First-principles data

Crystal  Space group  Theory  Result
AsBaPt  P63/mmc, No. 194  DFT-PBEsol  electrical resistivity of a square nanowire 8 nm wide at 300 K 58.1 μΩ·cm
Cs2F6Hf  P-3m1, No. 164  DFT (r2SCAN)  mass density 5.27 g cm⁻³; decomposition energy (negative if stable) -43 meV per atom; cohesive energy of the solid 5.16 eV per atom
AlPt2Zr  P63/mmc, No. 194  linear response in PBEsol  electron-phonon interaction constant λ 0.39
KZnP  P63/mmc  DFT (r2SCAN)  ε_elec from r2SCAN 6.85